With r²SCAN, we obtain for Co on the La site (CoLa) in A-La2O3 a net atomic charge of Co from Bader analysis, defect charge state -3 of 0.27 e. Calculations on the added Co atom (originally bonded to 4 Cl) carrying 2 NH3 on (10-14) surface of CoCl2 with one extra CoCl2 unit (1.49 nm² cell) with r2SCAN+rVV10 yield a net Bader charge on the Co atom of 1.23 e, a total Bader charge of the ligands of 0.21 e, an outward displacement of the Co atom of 0.54 Å, a minimum bond length of the Co atom to the surface of 2.36 Å and a CN of Co to the surface (remaining bonds, excluding ligands) of 3.